Calculated properties

We ran r2SCAN+rVV10 on Sr2GaPO6 (Fm-3m) (remark: doubtful: it includes the strain energy of another functional's geometry) and found that its formation energy from the elements is -2.69 eV/atom.
When CaRuN (P42/mmc) is calculated with r2SCAN+SOC, the formation energy from the elements is -0.53 eV/atom.
We ran vdW-DF-cx on Zr2CB (P4mm) (remark: doubtful: it includes the strain energy of another functional's geometry) and found that its formation energy from the elements is -0.70 eV/atom.
When Ge2S3Te (P3m1) is calculated with BEEF-vdW, the formation energy from the elements is -0.13 eV/atom.
We ran LDA on KHf2N3 (P-3m1) (remark: doubtful: it includes the strain energy of another functional's geometry) and found that its formation energy from the elements is -1.99 eV/atom.
When Sr2Mg2SiGe (Pmc21) is calculated with optPBE-vdW, the formation energy from the elements is -0.52 eV/atom.
We ran r2SCAN+D3(BJ)-ATM on InNbO4 (P2/c) and found that its formation energy from the elements is -2.53 eV/atom.
We ran MACE-MPA-0 (machine-learned potential) on TaPO5 (P4/nmm) and found that its formation energy from the elements is -2.76 eV/atom.
We ran r²SCAN on La6Sb2BiAs3 (C2) and found that its formation energy from the elements is -1.63 eV/atom.
When SrMgSi (P42/mmc) is calculated with SevenNet-0 (machine-learned potential), the formation energy from the elements is -0.15 eV/atom.
We ran SG4 on In2Ga3AlP6 (P-4m2) and found that its formation energy from the elements is -0.30 eV/atom.
We ran N12 on SrPdGe3 (I4mm) and found that its formation energy from the elements is -0.54 eV/atom.
When Nb2Co3Al (Cmmm) is calculated with GGA-PBEsol, the formation energy from the elements is -0.24 eV/atom.
When Bi2TlO4F (C2/m) is calculated with r²SCAN, the formation energy from the elements is -1.34 eV/atom.
We ran GGA-PBEsol on GaPO4 (F-43m) and found that its formation energy from the elements is -2.10 eV/atom. As measured, GaPO4 (trigonal, P3121) has a formation enthalpy of -1413 kJ/mol.
We ran r²SCAN on SnSi3 (Imm2) and found that its formation energy from the elements is 0.15 eV/atom.
We ran optB88-vdW on NaAlSe2 (I4/mcm) and found that its formation energy from the elements is -1.17 eV/atom.
We ran MACE-MPA-0+D3(BJ) (machine-learned potential) on LiScNiSi (F-43m) and found that its formation energy from the elements is -0.72 eV/atom.
When CrSnS2 (R-3m) is calculated with MACE-MPA-0 (machine-learned potential) (remark: not the ground state), the formation energy from the elements is -0.52 eV/atom.
When Cu3Al5 (P-6m2) is calculated with PET-OMat-S (machine-learned potential), the formation energy from the elements is -0.08 eV/atom.
We ran r²SCAN on Ba3La3YO9 (R3) and found that its formation energy from the elements is -3.32 eV/atom.
We ran LDA on CdHfN2 (R-3m) and found that its formation energy from the elements is -1.29 eV/atom.
We ran OFR2 on Pt10PdAu (C2/m) and found that its formation energy from the elements is 0.01 eV/atom.
We ran PBEsol+SOC on Hf2Pd3Ag (P4mm) (remark: doubtful: it includes the strain energy of another functional's geometry) and found that its formation energy from the elements is -0.68 eV/atom.
When Y2NiSi (Amm2) is calculated with GGA-PBEsol, the formation energy from the elements is -0.67 eV/atom.
We ran PET-OMat-S+D3(BJ) (machine-learned potential) on Rb4H4TeSSe2 (Cm) and found that its formation energy from the elements is -0.71 eV/atom.
We ran GGA-PBEsol on PrSeF (P4/nmm) and found that its formation energy from the elements is -2.84 eV/atom.
We ran vdW-DF3-opt1 on MgIn2 (Cmmm) and found that its formation energy from the elements is -0.07 eV/atom.
When WRu3N4 (Pmm2) is calculated with LDA (remark: doubtful: it includes the strain energy of another functional's geometry), the formation energy from the elements is -0.19 eV/atom.
We ran HSE06 on TlIn4IBr4 (Imm2) and found that its formation energy from the elements is -0.75 eV/atom.
We ran r²SCAN on Al5As3O3 (Pmm2) and found that its formation energy from the elements is -1.53 eV/atom.
We ran PET-OMat-S (machine-learned potential) on Au3SbSe4 (I-42m) and found that its formation energy from the elements is 0.00 eV/atom.